Compound	Case	Functional	Remark	Result
reaction Ta(N(CH3)2)* → Ta* + N(CH3)2* on N-terminated ε-TaN(10-11)	-	optB88-vdW//rev-vdW-DF2	the same calculation in rev-vdW-DF2 missed its lab check	barrier height from the adsorbed reactant to the transition state 0.98 eV
AlN (wurtzite), Ca content 16.7% and V content 8.33% of cation sites	stress-free, single Al₃₆Ca₈V₄N₄₈ special quasirandom structure, collective polarization reversal through the hexagonal-BN-like intermediate	r2SCAN+rVV10	this method missed its lab check; real films switch at far lower fields	Ec,int from the path's maximum slope, forward direction 27.5 MV/cm; intrinsic coercive field from the maximum slope of the switching path, backward 26.6 MV/cm
HfO₂(1̄11) (monoclinic, hydroxylated, 2.3 terminal OH nm⁻² + 2.3 bridging OH nm⁻²)	C atom (bonded to 3 H and Si; one of 3 alike) of intact adsorbed SiHMe3, adsorption density 0.76 nm⁻²	r2SCAN on r2SCAN+rVV10 geometries	-	Q_Bader of C (ground state) -0.75 e; net Bader charge of the core-ionized carbon atom, core-hole charge included -1.41 e; screening electrons gained by the adsorbate with the core hole (Bader count, which overstates charge transfer) 0.08; range of initial-state C 1s core-level shifts among like atoms (max − min) 0.19 eV
CH₃NHCH* → CH₃NHC* + H* on Rh(111)	-	harmonic transition-state theory on optB88-vdW//rev-vdW-DF2	the same calculation in rev-vdW-DF2 missed its lab check on barriers	log10 kf(200 °C) in s⁻¹ 8.9; log10 kf(300 °C) in s⁻¹ 9.8; log10 kf(400 °C) in s⁻¹ 10.4; base-10 logarithm of the per-site reverse rate constant in s⁻¹ at 300 °C and unit coverages 3.7